Crystal	Case	Theory	Remark	0/-1 trap level above the In<sub>0.5</sub>Ga<sub>0.5</sub>As valence band edge [eV]	Trap depth below the In<sub>0.5</sub>Ga<sub>0.5</sub>As conduction band edge, 0/-1 transition [eV]	E<sub>t</sub> − E<sub>v</sub> (0/-1), a-Al<sub>2</sub>O<sub>3</sub> [eV]	(0/-1) charge transition level below the CBM of amorphous Al<sub>2</sub>O<sub>3</sub> [eV]
substitutional Ga on the As site near the interface of Al<sub>2</sub>O<sub>3</sub> on cation-terminated In<sub>0.5</sub>Ga<sub>0.5</sub>As(001)	8.0 Å into the In<sub>0.5</sub>Ga<sub>0.5</sub>As from interface 1, the upper cation-terminated (001) face of In<sub>0.5</sub>Ga<sub>0.5</sub>As against Al<sub>2</sub>O<sub>3</sub>, site bonded to 2 Ga + 2 In	HSE06 hybrid DFT	one site in one model; this method missed its lab check	0.45	0.07	2.86	2.58